[r2SCAN+rVV10//rev-vdW-DF2] SiFCH3* → CH3* + SiF* on Ru(0001) (remark: the same calculation in rev-vdW-DF2 missed its lab check): forward activation barrier from the adsorbed reactant = 0.21 eV
[ωB97M-V//ωB97X-D3(BJ)] removal of one neutral chlorine atom from gaseous WCl5(OH)⁻ to leave WCl4(OH)⁻ (remark: not checked against measurements; far from the other functionals): D(0 K) = 2.80 eV